The band of the twist of CH2 bonded to two C (the higher in wavenumber of 2 such; one mode per cell) at the reacting site after the step O-H* + SiMe3(NC4H8) → O-SiMe2(NC4H8)* + CH4 on OH-terminated α-cristobalite SiO₂(101) with 4.9 single Si-OH groups per nm² (cell covering 1.6 square nanometres) was studied in DFT-PBEsol (remark: not checked against measurements; the product may have lower forms), where its per-cell infrared absorption intensity for light polarized normal to the surface equals 12 km/mol.